Simulation summary

crystal & system & theory & remark & Bader charge of the reacting Ti atom at the transition state [e] & Bader charge of the reacting N atom at the transition state [e] \\
\hline
OH-terminated amorphous Ta$_2$O$_5$ (4.7 OH/nm²) & reaction O-Ti(NMe2)3* + H2O → O-Ti(NMe2)2(OH)* + HNMe2 (co-reactant's ligand exchange; following O-H* + Ti(NMe2)4 → O-Ti(NMe2)3* + HNMe2; the grafted Ti is bonded to two O and one OH of the surface), 1.27 nm² surface cell & r2SCAN+rVV10 & one patch of a glass that a learned potential made; other bonds change too & 2.11 & -1.19 \\